Simulation summary

Calculations on Si on As's site at the antiphase boundary on (110) in GaAs [F-43m] (after sliding sideways from the ideal structure, charge -1) with HSE06 on r2SCAN geometries (VASP) (remark: not checked against measurements) yield a segregation energy (on the site nearest the fault plane, negative if bound) of -0.421 eV.

Calculations on the Ga + Re system (two neutral atoms in free space) (lowest electronic state found, relative to the separated-atom limit) with scalar-relativistic r2SCAN (remark: not checked against measurements) yield an interaction energy (0.35 Å apart) of 8076.7 eV, an interaction energy (0.4 Å apart) of 5469.0 eV, an interaction energy (0.45 Å apart) of 3837.6 eV, an interaction energy (0.5 Å apart) of 2758.7 eV, an interaction energy (0.6 Å apart) of 1457.3 eV and an interaction energy (0.7 Å apart) of 793.8 eV.

Calculations on the reaction Si-O + NH3 → Si-NH2 + H-O of one molecule with one Si-O bond in amorphous MgSiO3 (at one 1.61 Å bond picked as typical, with the attacked Si bonded to 4 O, and the leaving O to 1 Si and 3 Mg at angles of 82°, 99° and 113° to the bond) with r2SCAN+rVV10 (remark: a learned potential made the glass) yield a theoretical gap of the cell at Γ (before the molecule comes) of 4.24 eV and a theoretical gap of the cell at Γ (with the molecule beside it, before it reacts) of 4.26 eV.

Calculations on the non-polar Pbcn phase of Hf0.5Zr0.5O2 with 6.25% of the cations replaced by Sc and 1.56% of the O sites vacant for charge compensation (no applied stress, one SQS realization with cell contents Hf15Zr15Sc2O63) with DFT-r2SCAN (remark: not checked against measurements) yield a theoretical band gap (counting any defect levels) of 4.24 eV.

Calculations on the formation of CuO* and hfac* from CuO(hfac)* on the Cu(111) substrate (hfac: hexafluoroacetylacetonate) with rev-vdW-DF2 (remark: this method puts whole depositions too far uphill) yield a reaction energy (each species adsorbed separately) of 0.88 eV.

Calculations on a C atom (bonded to H, 2 C and Ru; the lower in binding energy of 2 such; one of 4 alike) of gaseous bis(ethylcyclopentadienyl)ruthenium (Ru(EtCp)2) (gas phase, single molecule) with r2SCAN+rVV10 yield a bond length C-H of 1.08 Å, a bond length C-C of 1.43 Å and a bond length C-Ru of 2.18 Å.

With transition-state theory on ωB97M-V//r2SCAN+rVV10, we obtain for the reaction O-H* + Ru(tmm)(CO)3 → O-Ru(CO)3(tmm·H)* (Ru(tmm)(CO)3 = tricarbonyl(trimethylenemethane)ruthenium) at a full inhibitor layer of 1,2,4-triazole (bound by triazole + OH* → C2H2N3* + H2O; 3.4 per nm²) on amorphous SiO2 with 4.1 OH/nm² (surface cell area 1.45 nm², p = 10 Pa) (remark: not checked against measurements; an unconfirmed saddle; one patch of a glass that a learned potential made; the slab has a lower form; with estimated vibrations) a log10 of the rate constant of the reaction from the adsorbed state in s⁻¹ (250 °C) of -7.9.

With rev-vdW-DF2, we obtain for CHCHCCHCHC_ads on ruthenium (10-11) (remark: this method missed its lab check) a formation energy (against CH4(g) and H2(g)) of 4.17 eV.

With rev-vdW-DF2//r2SCAN+rVV10, we obtain for the removal of one surface atom as SiF4(g) on initially bare β-Si3N4(10-10), after replacing 1.5 N per nm² by 3 F each (1.32 nm² cell) (remark: not checked against measurements; a rebuilt layer, which a real surface needn't reach; an upper bound) a removal energy (at the easiest site found, with any ligands taken from the surface) of 9.58 eV.

With HSE06 on r2SCAN geometries, we obtain for a Zn atom (bonded to 4 O at 1.94 to 2.02 Å) in amorphous InGaZnO4 quenched at 270 K/ps (quenched sample no. 6, free of defects) (remark: such values missed their lab check; a learned potential made the glass; the sign means little, as η is near 1) a quadrupole coupling C_Q of ⁶⁷Zn of -19.1 MHz.

With r2SCAN+rVV10, we obtain for the reaction Hf(NEtMe)4 → Hf(NEtMe)3* + NEtMe* (Hf(NEtMe)4 = tetrakis(ethylmethylamido)hafnium) on adsorbate-free amorphous Al2O3 (1.11 nm² supercell) (remark: this method missed its lab check on barriers; an unconfirmed saddle; crowded by its periodic images; includes a rearrangement of the surface; one patch of a glass that a learned potential made) an activation barrier (from the adsorbed state) of 1.25 eV.

With transition-state theory on PBEsol with r2SCAN+rVV10's prefactor, we obtain for Ni adatom at a close-packed Mo(110) step (remark: the same calculation in r2SCAN+rVV10 missed its lab check on barriers) a rate per path of hopping on the terrace (25 °C) of 21000 s⁻¹, a rate per path of hopping on the terrace (100 °C) of 780000 s⁻¹, a rate per path of hopping on the terrace (250 °C) of 4.9e+07 s⁻¹ and a rate per path of hopping on the terrace (400 °C) of 4.8e+08 s⁻¹.